[PBEsol ΔSCF on r2SCAN+rVV10 geometries] bare W(110) slab, C atom (in CH3Al; bonded to 3 H and Al) of reacted AlMe3 (split into CH3Al (on W) and 2 × CH3 (on W)), adsorbed at an areal density of 0.88/nm² (remark: not checked against measurements; other products may be lower): ΔBE(C 1s) vs. C bonded to 3 H and Al in AlMe3(g) (adsorbate-free surface work function added) = -1.06 eV
[ωB97M(2)//PBE0-D3(BJ)] the gas-phase reaction SeH(iPr) → SeH2 + propene (remark: not checked against measurements): ΔH‡_298K for a single step = 252.0 kJ/mol
[r2SCAN+rVV10] isolated Mo atom on a suspended pristine 1H-WS2 monolayer, at the saddle point for penetration through the sheet: energy cost of deforming the sheet = 8.72 eV
[r²SCAN] one extra H2O molecule (intact or dissociated into two OH groups) in amorphous In-Ga-Zn-O (In:Ga:Zn = 1:3:2), at a site beside a void where it rests at charge 0 as two hydroxyls, with O bonded to Zn at 2.09 Å, In at 2.27 Å, In at 2.31 Å, and O bonded to Ga at 2.00 Å, Ga at 2.05 Å (remark: a learned potential made the glass; not checked against measurements, and a related check on crystals missed; one site in one model): energy change on splitting the molecule into two hydroxyl groups = -0.17 eV
[PBEsol ΔSCF on HSE06 geometries] Al2O3 on GaN(0001), O atom (bonded to 3 Al at 1.73 to 1.89 Å; 2.2 Å from the defect's centre; 3.0 Å into the amorphous Al2O3 from the interface at the Ga face (0001) of GaN) at an O vacancy (charge 0; 3.6 Å into the amorphous Al2O3 from the interface at the Ga face (0001) of GaN) in a stack (remark: atoms' shifts narrowly missed their lab check; one small model of the interface; the glass has partly ordered): O 1s CLS vs. mean BE inside defect-free a-Al2O3 = -0.67 eV, initial-state (IS) core-level shift ΔE_IS of O 1s, with the mean binding energy inside the defect-free amorphous Al2O3 taken as zero = -0.49 eV, core-hole relaxation contribution to the O 1s chemical shift vs. the defect-free a-Al2O3 interior average = -0.18 eV
[r²SCAN] near-interface O vacancy in SiO2/Si3N4, within a-SiO2, 4.1 Å beyond interface 2, first shell of 2 Si (remark: one site in one model; not converged with the cell's size; the same calculation in HSE06 missed its lab check): (+2/+1) charge transition level above the a-Si3N4 VBM = 0.69 eV, (+1/-1) charge transition level above the a-Si3N4 VBM = 1.27 eV
[RPBE on rescaled rev-vdW-DF2 geometries] Ti in place of one Pt atom 4.6 Å below the Pt(111) surface (remark: the same calculation in rev-vdW-DF2 missed its lab check on pure metals): substitution energy E_sub (Ti on the Pt site, elemental solid reference states) = -3.90 eV
[r²SCAN] triniobium aluminide (space group Pm-3n, no. 223), Cl substituting for Al (remark: the lattice has imaginary phonons in one or more functionals; may depend on the cell's size): relaxation volume V_rel calculated with a supercell of 216 lattice sites = 3.8 Å3, nearest defect atom–Nb distance = 2.49 Å, distance of the Cl defect atom from the centre of its site = 0.63 Å, Bader net charge of the chlorine atom forming the defect = -0.96 e
[rev-vdW-DF2//r2SCAN+rVV10] otherwise clean silicon (001)-(2×1) surface, reaction SiCl3* → SiCl2* + Cl* (decomposition of an adsorbed fragment; the group's Cl moves to a surface Si atom that is two bonds from its site, and its Si atom bonds to a surface Si atom that is two bonds from its site) at the two atoms of one dimer (Si-SiCl3 and Si-Cl), periodic surface cell, 2.36 nm² (remark: not checked against measurements; a state with two lone dangling bonds may have a lower, spin-polarized form): net energy change on reaction, ΔE = -0.37 eV
[PBEsol on HSE06 geometries] rutile titanium dioxide, Al substituting for Ti, charge 0, spin 1/2, about C1 symmetry, nucleus: O with 1 Al at 1.95 Å and 2 Ti at 2.16 to 2.17 Å, with the most spin: isotropic hyperfine parameter a for ¹⁷O = -22.0 MHz, anisotropic ¹⁷O hyperfine coupling constant b (A∥ = a + 2b) = -80.3 MHz, eQV_zz/h at the ¹⁷O nucleus = -7.32 MHz, site spin magnetisation (Voronoi-cell integration) = 0.554 electrons
[r²SCAN] InGaZnO4 in a low-density amorphous state at 5.24 g/cm³, O atom (bonded to 1 In, 1 Ga and 1 Zn at 1.79 to 2.06 Å), defect-free quenched configuration #5 (remark: such values missed their lab check; a learned potential made the glass; the sign means little, as η is near 1): ¹⁷O C_Q = -3.99 MHz, asymmetry parameter of the nuclear quadrupole interaction = 0.90
[HSE06] oxygen vacancy in 1:2:1 amorphous In-Ga-Zn oxide (In:Ga:Zn cation ratio), number of atoms: 171, sample index: 4 (remark: a learned potential made the glass; not checked against measurements; the RPA puts such levels lower in energy): energy separation E_C − E_T for the +2/0 transition between the lowest-energy sites of the two charge states = -0.31 eV